First-principles data

2H-molybdenum diselenide in P6_3/mmc
functional: r²SCAN
Fröhlich coupling constant αh: 0.031
Fröhlich coupling constant αe: 0.025

bismuth copper zirconium sulfide BiCuZrS4 in Imma, holes in the valence band
functional: HSE06 + SOC
Seebeck coefficient at 600 K and a carrier concentration of 1e+18 cm⁻³: 601 uV/K
Seebeck coefficient at 600 K and a carrier concentration of 1e+19 cm⁻³: 404 uV/K
Seebeck coefficient at 600 K and a carrier concentration of 1e+20 cm⁻³: 219 uV/K
Seebeck coefficient at 600 K and a carrier concentration of 1e+21 cm⁻³: 83 uV/K